Task: estimate the r2SCAN meta-GGA result for O vacancy with added S near the amorphous HfO2/amorphous SiO2 interface (1.2 Å from interface 1 on the amorphous HfO2 side) (remark: one site in one model; a metastable level in HSE06; the passivant doesn't stay bonded at the defect; the defect moves or rebonds away from this site; includes a wider rearrangement of the stack; an unsure charge correction; the same calculation in HSE06 missed its lab check).
Answer: transition level above valence band of amorphous HfO2 (+6/+5) 1.49 eV